First-principles data

Formula; Space group; Case; Theory; Remark; Result
Mn₂SSe; P3m1; (101̄0) plane strained biaxially by +0.8%; PET-OMat-S (machine-learned potential); not the ground state; "ΔE vs. the undeformed cell 0.741 meV atom⁻¹; mean in-plane stress σ∥ (positive = tensile) 0.637 GPa"
KCoMnF6; Imma; -; PBE+U; -; magnetization M 0.78 μB/atom
SSeTi; P3m1; -; DFT-LDA; -; atomic volume 18.6 A^3/atom
TiV₃O₆ (titanium vanadium oxide); R3; +1% biaxial strain in (0001), no Poisson relaxation; DFT (PBEsol); -; "mean distance to the closest neighbouring atom 1.963 angstrom; minimum first-shell distance around Ti 1.949 angstrom; maximum distance from Ti to its first-shell neighbors 2.065 angstrom"
AgScNb₂O₇ (silver scandium niobium oxide); I4̄m2; at a pressure of 2.5 GPa; DFT (PBE); -; theoretical lowest direct bandgap 0.756 eV
intermetallic Pt₃Zn₂Al; P4/mmm; -; PET-OMat-S (machine-learned potential); -; "Hill shear modulus 62.52 GPa; polycrystalline Young's modulus (Hill) 167.2 GPa; elastic stiffness constant C11 289.0 GPa; elastic stiffness constant C12 92.15 GPa; elastic stiffness constant C13 141.1 GPa; elastic stiffness constant C33 218.2 GPa"
IMn₂P; Cm; -3% uniaxial deformation along [100]; DFT (PBE); -; "maximum distance from I to its first-shell neighbors 3.149 angstrom; average lateral strain 0.311 %"
CdO₄SiZn; Pmma; -; DFT (PBE); doubtful; harmonic average of the effective mass of holes over crystal directions 2.750 mₑ
In₃AlO₆ (indium aluminum oxide); R3; -; DFT-LDA; doubtful; harmonic average of the effective mass of holes over crystal directions 2.295 mₑ
ZrTaB₂ (zirconium tantalum boride); P4/mmm; in the unit cell of ZrTaC₂; r2SCAN meta-GGA; -; "density of states within about 0.2 eV of the Fermi energy 0.273 states/eV per atom; mean magnitude of the group velocity on the Fermi surface 8.703 10⁵ m/s"
nickel; I4/mmm; -; DFT (PBEsol); doubtful: the cell is unstable against strain in DFT; "elastic stiffness constant C11 187.7 GPa; elastic stiffness constant C12 276.1 GPa; elastic stiffness constant C13 183.3 GPa; elastic stiffness constant C33 334.0 GPa; elastic stiffness constant C44 152.3 GPa"
TaGe (tantalum germanide); I4̄m2; -; DFT (PBEsol); -; "calculated density 12.03 g/cc; mean distance to the closest neighbouring atom 2.574 angstrom; lattice parameter a 4.946 angstrom; c lattice constant 2.861 angstrom; avg. NN distance at the Ta site (6 neighbors) 2.670 angstrom"